Computed values

HfNb₂O₇ [Pnna] / r2SCAN+rVV10 / mean atomic volume 12.2 Å³ per atom
FePdSi [Pnma], no spin / r²SCAN / mean atomic volume 12.4 Å³ per atom
Ti₂MoAs₅ [C2/m] / r2SCAN+rVV10 / mean atomic volume 17.2 Å³ per atom
SrCr3Ga5 [P4/nmm] / r²SCAN / mean atomic volume 17.7 Å³ per atom
Ge₂B₂O₇ [C2/m] / r²SCAN / mean atomic volume 8.5 Å³ per atom
ReMn₂₂B₆ [Cm] / r²SCAN / mean atomic volume 11.2 Å³ per atom
Zr2Nb4Mn7 [R-3m] / GGA-PBEsol / mean atomic volume 14.1 Å³ per atom
ZnCrF₄ [P2₁/c] / r2SCAN+U / mean atomic volume 12.2 Å³ per atom